Simulation summary

Q: What does HSE06 give for LiBiO₂ (space group P6₃/mmc)?
A: The density is 6.144 g/cm³, the average nearest-neighbor distance is 1.931 Å, the cell length a is 3.616 Å, the unit-cell parameter c is 11.84 Å and the mean distance between the lithium site and the 2 closest atoms is 1.774 Å.

Task: estimate the SevenNet-l3i5 (machine-learned potential) result for Zr₂PdSi₂ (space group P4/mbm).
Answer: frequency of the lowest Γ-point optical mode (negative values denote imaginary frequencies) 82.33 1/cm

Task: estimate the r²SCAN+D3(BJ) result for C₇H₆N₂S₈ (space group C2).
Answer: ΔH_f 0.14 eV atom⁻¹

Q: What does PET-MAD-S 1.6+D3(BJ) (machine-learned potential) give for chalcopyrite lithium selenoindate?
A: The ΔH_f is -1.05 eV atom⁻¹.